1. hydroxylated monoclinic ZrO$_2$ (001) slab, 7.5 bridging OH per nm², 5.6 OH per nm² replaced by F, reaction OH(surface) + 1/2 F2(g) → F(surface) + 1/2 O2(g) + 1/2 H2(g), cell area 1.07 nm²: RPBE//r2SCAN+rVV10 (remark: not checked against measurements) mean energy change of the reaction on going from zero to this coverage -0.87 eV
2. reaction Ru(acac)2(CO)2* → Ru(acac)2(CO)* + CO* on Ru(10-15), acac: acetylacetonate: optB88-vdW//rev-vdW-DF2 (remark: the same calculation in rev-vdW-DF2 missed its lab check; no saddle, as the path falls straight to the products; the top lies below the separated reactants or products) barrier along the proposed path, relative to the adsorbed reactant -0.11 eV, highest energy on the proposed pathway, relative to the vapor-phase reactant -3.64 eV
3. a-HfO$_2$ with OH coverage of 6.7 nm⁻², surface Hf atom (bonded to 6 O, and to N of the adsorbate; 1.4 Å below the adsorbate-free surface's top heavy atom) beside intact adsorbed Ta(NMe2)5, areal coverage of 0.84 per square nanometer: HSE06 ΔSCF on r2SCAN+rVV10 geometries (remark: its lab check passed, but had no case like this; one small patch, and a learned potential made the glass; a bond of the surface opens; less sure for a transition metal in a compound) ΔE$_B$(Hf 4f7/2) relative to the substrate line 0.61 eV
4. Al(C2H5)2Cl adsorbed on Al/Cu-terminated θ-CuAl2(101): rev-vdW-DF2 (remark: this method missed its lab check) ΔE$_{ads}$ (negative for stable adsorption) -1.45 eV, E$_{form}$ using solid Al and CH$_4$, HCl and H$_2$ gases as references 0.28 eV
5. short-circuited Ru(0001)/Pca2_1-ZrO$_2$(111)/Ru(0001) heterostructure, 6 cation planes thick, hcp Ru strained to fit the film, abrupt single-domain model, polarization counted from cubic fluorite, with 1/2 H added for each outermost cation at its top interface: PBEsol with a finer k-mesh on r2SCAN+rVV10 geometries (remark: not checked against measurements) areal energy difference ΔE/A (polarised up minus polarised down) -0.17 J/m^2
6. uncovered (0001) surface of beta-phase Si$_3$N$_4$, etch step *NH2 + *NH → *N + NH3(g) (NH3 forming from NH2 and a neighbouring NH; once the site has reacted with 3 HBr), in-plane cell area of 1.50 nm²: r2SCAN+rVV10 (remark: the initial surface may have a lower form; the surface is metastable, as it has a lower form) ZPVE correction to the barrier height -0.11 eV, zero-point vibrational energy correction to the reaction energy, products at infinite separation -0.13 eV
7. 2H-MoTe2 (P63/mmc), Gd on Mo's site: DD-RSH-CAM (remark: the carriers may be the host's own; this method missed its lab check on levels) emission FWHM at 300 K for electron capture in charge state 0 0.16 eV
8. ordered AlSb$_{0.125}$As$_{0.875}$ (F$\bar{4}$3m), $\mathrm{Mo_{Al}}$, ordered alloy, 16e Wyckoff site, mixed As3Sb1 coordination shell, average bond length 2.49 Å: r²SCAN (remark: the spin is unsure) unpaired electron count at charge +1 2, unpaired electron count at charge 0 3, Mo site-projected magnetic moment inside the PAW augmentation sphere, defect charge +1 1.77 μB, Mo site-projected magnetic moment inside the PAW augmentation sphere, defect charge 0 2.32 μB
9. zinc-blende ZnSe, $\mathrm{Au_{Zn}}$, total spin moment of 1 μB in the 0 charge state and 0 μB in the -1 charge state: r²SCAN (remark: such energies were too low in their lab check) photon energy of vertical emission on electron capture at charge 0, if radiative 1.19 eV, vertical defect-to-conduction-band transition energy, initial charge -1 1.52 eV, vertical optical emission energy, defect to valence band, charge -1 before capture 0.36 eV, vertical valence-band-to-defect transition energy, initial charge 0 0.69 eV
10. C (Fd$\bar{3}$m), $\mathrm{Ge_{C}}$–$\mathrm{S_{C}}$ pair, charge -1, spin 1/2, about Cs symmetry, nucleus: S with 3 C at 1.71 to 1.97 Å and 1 Ge at 1.98 Å, part of the defect, 1.97 Å from the atom with the most spin: PBEsol on HSE06 geometries (remark: the isotropic part lacks core polarization) isotropic ³³S hyperfine constant 92.5 MHz, anisotropic ³³S hyperfine parameter b (A∥ = a + 2b) 22.8 MHz
11. Nb$_3$Al intermetallic (Pm$\bar{3}$n), unsupported (100) film with a thickness of 0.2 nm, made, 1-layer slab, Al/Nb termination on both surfaces, 300 K, transport along the higher-conductance in-plane ⟨100⟩ direction: PBEsol on rescaled r2SCAN geometries (remark: not checked against measurements; functionals differ widely on its moments) ballistic conductance per width G/W at -0.2 eV relative to the Fermi level 3.39 G₀/nm, ballistic conductance per width G/W at -0.1 eV relative to the Fermi level 2.97 G₀/nm, ballistic conductance per width G/W at +0.1 eV relative to the Fermi level 3.25 G₀/nm, ballistic conductance per width G/W at +0.2 eV relative to the Fermi level 3.72 G₀/nm
12. In-Ga-Zn oxide (amorphous, 1:4:1 metal atomic ratio), Zn atom (bonded to 4 O at 1.92 to 2.00 Å), defect-free, melt-quenched sample 5: HSE06 on r2SCAN geometries (remark: such values missed their lab check; a learned potential made the glass) ⁶⁷Zn NMR quadrupolar coupling parameter C_Q 12.9 MHz
13. the first intermediate in the aqueous cleavage of the Si-Ge bond of SiH2(GeH3)-GeH3 (a cluster model of SiGe) by HF2⁻, 2 further explicit waters, etchant at 1 mol/L, associative path; at this point: adduct: B3LYP-D4/C-PCM Si–Ge_LG distance (LG: leaving group) 2.543 angstrom, new Si–F bond length 1.849 angstrom, angle between the newly formed bond and the leaving-group bond 177 degrees
14. EtSH adsorbed on TiN(111), with a full layer of F in the places of the next N, coverage 1.08 per nm², intact: r2SCAN+rVV10 (remark: an idealized termination) closest nonbonded contact between adsorbate H and surface F 2.49 angstrom
15. cubic Y2O3 (Ia-3), Hf on Y's site next to a vacancy of O, charge 0, spin 1/2, on the Y site with 6 O at a mean 2.28 Å, about C1 symmetry, nucleus: O with 4 Y at 2.24 to 2.31 Å, 4.46 Å from the atom with the most spin: PBEsol on HSE06 geometries a$_{iso}$(¹⁷O) -5.80 MHz, uniaxial hyperfine constant b of the oxygen-17 nucleus (A∥ = a + 2b) -1.61 MHz, oxygen-17 quadrupole coupling constant (QCC) -0.77 MHz, Voronoi atomic spin population ρ 0.035 electrons
16. a single Fe adatom on monolayer 1T-PtSe2: transition-state theory on r2SCAN+rVV10 (remark: this method missed its lab check on barriers; may depend on the cell and k-mesh) hopping rate per path in the easiest direction at 25 °C 120000 s⁻¹, hopping rate per path in the easiest direction at 100 °C 3.7e+06 s⁻¹, hopping rate per path in the easiest direction at 250 °C 1.9e+08 s⁻¹, hopping rate per path in the easiest direction at 400 °C 1.7e+09 s⁻¹